Calculated properties

| crystal | symmetry | system | experiment | theory | remark | work function [eV] |
|---|---|---|---|---|---|---|
| Y3Pd2Sn3 | P-62m | (10-10) surface, 19.6 Å film | - | hybrid DFT (HSE06) | - | 3.6 |
| Ga-III(001) | - | d_slab = 11.2 Å | Ga (orthorhombic, Cmce): work function = 4.2 eV | DFT-PBEsol | doubtful | 4.1 |